Crystal, Symmetry, Case, Method, Result, lab value
LaCoGe₃, "I4mm, tetragonal", "In substituting for Ge (5-fold site), 1 in 15", r2SCAN, lattice parameter a 4.369 Å; unit cell dimension c 9.898 Å; mean separation between the doped site and its nearest neighbour (NN) 2.490 Å; change in average atomic volume 1.730 %, -
LiScIrSb, "F4̄3m, cubic", -, HSE06, lattice parameter a 6.392 Å, -
In3GaP2As2, R3m, "Sn substituting for P (site 1 of 4), 1 in 12", r2SCAN, "lattice parameter a 4.181 Å; unit cell dimension c 82.56 Å; ⟨dNN⟩ (dopant site, 4-fold coordination) 2.734 Å; change in average atomic volume 1.377 %", -
silver antimony disulfide, "P4mm, tetragonal", -, r2SCAN, lattice parameter a 3.878 Å; unit cell dimension c 5.895 Å; ρ_calc 5.501 g/cc; average nearest-neighbor distance 2.485 Å; separation of the closest pair of atoms 2.382 Å, "AgSbS2 (miargyrite, C2/c): density 5.19 g/cm³"
YClBr2, C2/m, "Se substituting for Br, 1 in 16", r2SCAN+D3(BJ), "lattice parameter a 7.101 Å; b lattice parameter 11.98 Å; unit cell dimension c 6.734 Å; ⟨dNN⟩ (dopant site, 2-fold coordination) 2.852 Å; change in average atomic volume -0.680 %", -
rocksalt indium mononitride, "Fm3̄m, cubic", "Nb substituting for In, 1 in 16", r2SCAN, "lattice parameter a 4.674 Å; ⟨dNN⟩ (dopant site, 6-fold coordination) 2.211 Å; change in average atomic volume 1.199 %", -
MgZn₃O₄, "Cmmm, orthorhombic", -, HSE06, lattice parameter a 6.029 Å; b lattice parameter 8.525 Å; unit cell dimension c 3.019 Å, -
Ba₂Sc₂O₅, "Pbam, orthorhombic", "Pb substituting for Ba, 1 in 8", r2SCAN, "lattice parameter a 5.965 Å; b lattice parameter 11.76 Å; unit cell dimension c 3.997 Å; ⟨dNN⟩ (dopant site, 8-fold coordination) 2.840 Å; change in average atomic volume -0.453 %", -
A15 Nb3Sn, Pm-3n, "Co substituting for Sn, 1 in 8", r2SCAN, "lattice parameter a 5.274 Å; ⟨dNN⟩ (dopant site, 12-fold coordination) 2.866 Å; change in average atomic volume -1.707 %", -
Fe₃PdNi₆, "P2₁/m, monoclinic", -, PBEsol, lattice parameter a 6.650 Å; b lattice parameter 4.066 Å; unit cell dimension c 8.705 Å; ρ_calc 9.350 g/cc; average nearest-neighbor distance 2.442 Å; conventional unit-cell parameter β 109.1 °, -
TiP-type zirconium monophosphide, -, "B substituting for P (site 1 of 2), 1 in 16", r2SCAN, "lattice parameter a 3.691 Å; unit cell dimension c 12.54 Å; ⟨dNN⟩ (dopant site, 6-fold coordination) 2.466 Å; change in average atomic volume -1.124 %", -
TiW₂, "Fd3̄m, cubic", "vanadium substituting for Ti, 1 in 8", r2SCAN, "lattice parameter a 7.436 Å; ⟨dNN⟩ (dopant site, 16-fold coordination) 3.112 Å; change in average atomic volume -0.497 %", -